DFT results

We ran rev-vdW-DF2 on Ir(CH₂CHCH₂)(CO)* dissociation into Ir(CO)* and CH₂CHCH₂* on Ir(211) and found that its TS Ir···C distance (bond cleavage) is 2.27 Å, its imaginary frequency of the transition state (magnitude, rigid slab) is 127 1/cm, its Bader charge on the adsorbate in the transition state (net) is -0.08 e and its ΔZPE‡ (forward) is -0.01 eV.